1. pristine (10-10)-oriented slab of wurtzite-phase ZnO, surface Zn atom (bonded to 3 O, and to Cl of the adsorbate; level with the adsorbate-free surface's top heavy atom; one of 4 alike) beside the adsorbed product of the step HfCl4 → HfCl3* + Cl*, coverage 0.75 per nm²: HSE06 ΔSCF on r2SCAN+rVV10 geometries (remark: its lab check passed, but had no case like this; its calibration, in a metal, may not carry over; the product may have lower forms) Zn 2p3/2 binding energy (referenced to the vacuum level of the adsorbate-free surface, calibrated to one measured line) 1026.58 eV